Calculations on monoclinic Y2HfN2 [C2/m] with optB88-vdW yield a density of states within about 0.4 eV of the Fermi level of 0.600 states/eV per atom.
Calculations on orthorhombic Tl4O4ClFI2 [Fmm2] with rVV10 yield a density of states within about 0.4 eV of the Fermi level of 0.188 states/eV per atom, a shear modulus (Hill average) of 12.26 GPa, a Young's modulus (Hill average) of 32.40 GPa, a highest zone-centre vibration of the computed cell of 511.2 cm⁻¹, an energy of mixing from Tl2O2ClI and Tl2O2FI in the Pmm2 structure of 9.984 meV/atom and a Poisson's ratio (Hill average) of 0.321.